(101) Li$_{4}$Sc$_{3}$Zr$_{7}$Ir$_{8}$Cu$_{3}$Sn$_{6}$Sb$_{4}$ surface (space group #6)
functional: r²SCAN
remark: may be polar
surface energy: 1.61 J/m2

(101) LaCoSi$_{3}$ surface (space group #107), non-spin-polarized
functional: r²SCAN
surface energy: 1.43 J/m2

(011) In$_{3}$TaO$_{7}$ surface (space group #20)
functional: r²SCAN
surface energy: 0.78 J/m2

(201) KCdAlP$_{2}$ surface (space group #10)
functional: r²SCAN
surface energy: 0.50 J/m2

(11$\bar{2}$2) RhSi surface (space group #194)
functional: r²SCAN
remark: perhaps lowered by a distortion
surface energy: 1.31 J/m2

BiRhTeO6 (space group P-31c), (0001) surface
functional: r²SCAN
surface energy: 0.76 J/m2

BaBeTe2 (space group I-42d), (001) surface
functional: r2SCAN+rVV10
surface energy: 0.50 J/m2

(111) Ir$_{2}$ZnGe$_{2}$ surface (space group #116)
functional: r²SCAN
remark: may be polar
surface energy: 1.70 J/m2